With BLYP, we obtain for the (0001) Ta2W3Mo2 surface (space group #166) (12.9 Å thin film) a density of states within about 0.2 eV of the Fermi energy of 0.859 states/eV per atom.
Calculations on MgCd5Zn6S9Se3 (space group #8) (dopants on nearby sites) with PET-OMAD-S (machine-learned potential) yield a defect pairing energy (negative when pairing is favourable) of 0.017 eV.
With MS-PBEl, we obtain for a neutral N interstitial in YAg2Si2 (space group I4/mmm) (25-atom cell, from the pure elements) (remark: doubtful: it includes the strain energy of another functional's geometry) a defect formation energy of 0.86 eV.
With r2SCAN, we obtain for the point defect Ge_{Ga} in CrPt9Ga2 (space group #123) (1 of 8 replaced) a substitutional energy of 0.81 eV.
With r²SCAN+SOC, we obtain for the point defect C_{i}× in LaSc2NO2 (space group #164) (relative to the pure elements, supercell of 54 atoms) (remark: doubtful: it includes the strain energy of another functional's geometry) a defect formation energy of 3.87 eV.
With PET-OMAD-S (machine-learned potential), we obtain for Cs2KInBr4 (space group #139) (remark: doubtful: the cell and its end members may not have kept one structure) a mixing enthalpy with respect to I4/mmm K3InBr4 and I4/mmm Cs3InBr4 of 23.21 meV per atom.
Calculations on the point defect P_{Au}× in Ba3Au2Zn2P4 (space group #164) (33 atoms per supercell) with HSE06 yield a density of states within about 0.4 eV of the Fermi energy of 0.113 states/eV per atom.
Calculations on PtPdTe3Se (space group P3m1) with rVV10 yield an E_form of -0.31 eV/atom.